First-principles data

Compound, Space group, Case, Theory, Remark, Result
Ti2AlN, C2/m, -, HSE06, -, density of states within about 0.4 eV of the Fermi energy 0.325 states/eV per atom
HfTi2C3, P-3m1, -, AM05, -, density of states within about 0.4 eV of the Fermi energy 0.139 states/eV per atom
ZrTa3Si3GeTe4, Cm, -, SOGGA11, -, density of states within about 0.4 eV of the Fermi energy 0.400 states/eV per atom
Ag2Au4In, Cm, -, r2SCAN+SOC, -, density of states within about 0.4 eV of the Fermi energy 0.273 states/eV per atom; ΔH_mix relative to Ag6In (C2/m) and Au6In (C2/m) -52.56 meV/atom
Mg2HfZr3In6, I4mm, at 3 GPa, TM, -, density of states within about 0.4 eV of the Fermi energy 0.535 states/eV per atom
MnIr3, P2/m, -, optB88-vdW, -, density of states within about 0.4 eV of the Fermi energy 1.081 states/eV per atom; maximum local spin moment 2.819 μB
InSb2AlP3As, Amm2, -, PBEsol, -, density of states within about 0.4 eV of the Fermi energy 0.428 states/eV per atom; frequency of the highest optical mode at Γ in the computed cell 387.7 1/cm
MgMnPt2, Pmmm, -, TASK, -, density of states within about 0.4 eV of the Fermi energy 0.245 states/eV per atom; maximum local spin moment 4.289 μB
LaNiGe3, Fmm2, -, PBEsol+SOC, -, density of states within about 0.4 eV of the Fermi energy 0.280 states/eV per atom
Sn2Pt2S2Te5Se, Cm, -, PBEsol, -, density of states within about 0.4 eV of the Fermi energy 0.336 states/eV per atom; VRH shear modulus G 21.56 GPa; polycrystalline Young's modulus (Hill) 55.82 GPa; isotropic Poisson ratio (VRH) 0.294; polycrystalline P-wave velocity 3.058 km/s; shear sound speed (polycrystalline) 1.651 km/s
InCrO2, R-3m, -, vdW-DF-cx+U, -, density of states within about 0.4 eV of the Fermi energy 0.075 states/eV per atom; spin polarization P close to the Fermi level 4.46 %; maximum local spin moment 3.029 μB
silicon telluride, P-31m, -, rVV10, -, density of states within about 0.4 eV of the Fermi energy 0.341 states/eV per atom; VRH shear modulus G 12.72 GPa; polycrystalline Young's modulus (Hill) 33.66 GPa; elastic constant C11 72.01 GPa; elastic constant C12 29.41 GPa; elastic constant C13 16.83 GPa
silicon monoselenide, P-1, -, LDA, -, density of states within about 0.4 eV of the Fermi energy 0.088 states/eV per atom
AlB2P3, P3m1, at 5 GPa, HSE03, -, density of states within about 0.4 eV of the Fermi energy 0.078 states/eV per atom
PtNiAgAl3, P4mm, -, v2-sregTM, -, density of states within about 0.4 eV of the Fermi energy 0.319 states/eV per atom
ZrTiGe, I4/mmm, -, r2SCAN, -, density of states within about 0.4 eV of the Fermi energy 0.923 states/eV per atom; frequency of the highest optical mode at Γ in the computed cell 319.6 1/cm
Ti5Al, Cmmm, -, WC, -, density of states within about 0.4 eV of the Fermi energy 1.312 states/eV per atom
tetragonal zirconium dihydride, -, -, r2SCAN, -, density of states within about 0.4 eV of the Fermi energy 0.221 states/eV per atom
Ni3PtAu4, R-3m, -, PBEsol, -, density of states within about 0.4 eV of the Fermi energy 1.276 states/eV per atom; spin polarization P close to the Fermi level -34.24 %; VRH shear modulus G 57.77 GPa; polycrystalline Young's modulus (Hill) 158.2 GPa; elastic constant C11 283.6 GPa; elastic constant C12 169.0 GPa
Au10InSn, C2/m, -, optB88-vdW, -, density of states within about 0.4 eV of the Fermi energy 0.310 states/eV per atom
HfTiS2Se2, P-3m1, -, rVV10, doubtful: it relaxed to a cell whose proportions differ from the given one's by over 8%, density of states within about 0.4 eV of the Fermi energy 0.381 states/eV per atom
Sr3Ag2Zn, P2/m, -, r2SCAN, -, density of states within about 0.4 eV of the Fermi energy 0.731 states/eV per atom; frequency of the highest optical mode at Γ in the computed cell 125.8 1/cm
YAg2In, I4/mmm, -, HSE06, -, density of states within about 0.4 eV of the Fermi energy 0.292 states/eV per atom
cobalt digermanide, Cmce, -, LDA, -, density of states within about 0.4 eV of the Fermi energy 0.460 states/eV per atom
AgPd, P4/nmm, 2 + 2 superlattice, SG4, -, density of states within about 0.4 eV of the Fermi energy 0.780 states/eV per atom
Ta6NiPt3, Amm2, -, OFR2, -, density of states within about 0.4 eV of the Fermi energy 0.789 states/eV per atom
Nb6Mo2WPt3, Immm, -, SG4, "doubtful: the cells may differ in a second way, such as a distortion that only some of them made, so their differences needn't come from the stated change", density of states within about 0.4 eV of the Fermi energy 1.018 states/eV per atom
MgHf4Zn, P4/mmm, -, LDA, -, density of states within about 0.4 eV of the Fermi energy 0.784 states/eV per atom
ZrNi3, Fmmm, -, HSE06, -, density of states within about 0.4 eV of the Fermi energy 0.401 states/eV per atom; frequency of the highest optical mode at Γ in the computed cell 239.6 1/cm
Lu4Pt4AlGa, C2/m, -, PBEsol, -, density of states within about 0.4 eV of the Fermi energy 0.610 states/eV per atom; VRH shear modulus G 47.15 GPa; polycrystalline Young's modulus (Hill) 126.5 GPa; frequency of the highest optical mode at Γ in the computed cell 360.4 1/cm; ΔH_mix relative to Lu2Pt2Al (Immm) and Lu2Pt2Ga (Immm) -1.850 meV/atom; isotropic Poisson ratio (VRH) 0.341
ScHfZr3, Cm, -, PBEsol, -, density of states within about 0.4 eV of the Fermi energy 1.390 states/eV per atom; VRH shear modulus G 36.45 GPa; polycrystalline Young's modulus (Hill) 96.27 GPa; frequency of the highest optical mode at Γ in the computed cell 200.7 1/cm; ΔH_mix relative to ScZr4 (I4/m) and ScHf4 (I4/m) -0.142 meV/atom; isotropic Poisson ratio (VRH) 0.321
In4Te3N, Pm-3m, -, MS-B86bl, -, density of states within about 0.4 eV of the Fermi energy 0.406 states/eV per atom